According to HSE06, titanium cobalt palladium silicide (Ti2CoPd2Si4) (P-3m1) has a density of states within about 0.2 eV of the Fermi energy of 0.475 states/eV per atom.